Calculated properties

compound & space group & system & method & remark & binding energy E$_{b}$ for La$_{Hf}^{-}$ + Sr$_{Hf}^{0}$ ⇌ (La$_{Hf}$-Sr$_{Hf}$)$^{-}$ (positive = bound) [eV] \\
\hline
monoclinic hafnium dioxide & P2$_{1}$/c & (La$_{Hf}$–Sr$_{Hf}$) defect complex & r2SCAN meta-GGA & the host may rearrange around La_Hf–Sr_Hf(-1); the host may rearrange around Sr_Hf(0) & 0.59 \\